Simulation summary

Within PBE+D3(BJ), a free-standing 2D crystal of InS [P6_3/mmc] (3 layers) is found to have an ionization energy of 6.0 eV.

Within GGA-PBE, a neutral Mg-site vacancy (V_Mg) in h-MgO (32-atom cell, O-rich) is found to have a defect formation energy of 2.9 eV.

Within GGA-PBE, ordered SrHf0.5Zr0.5O3 [I4/m] (remark: without LO-TO splitting) is found to have a top optical phonon of 785 cm-1.

C substituting for N (next to 2 Hf and 4 Zr) in HfZrN2 [P4/mmm] (under +1% of biaxial strain in the (001) plane, 1 in 16) was studied in r²SCAN (remark: doubtful: it includes the strain energy of another functional's geometry), where its substitution energy equals 1.2 eV.